When the gas-phase dissociative ionization e⁻ + MnMe → Mn⁺ + CH3 + 2 e⁻ is calculated with PBE0-D3(BJ)//ωB97X-D3(BJ) (remark: not checked against measurements; a ground state's spin is unsure), the thermochemical threshold at 0 K is 8.67 eV.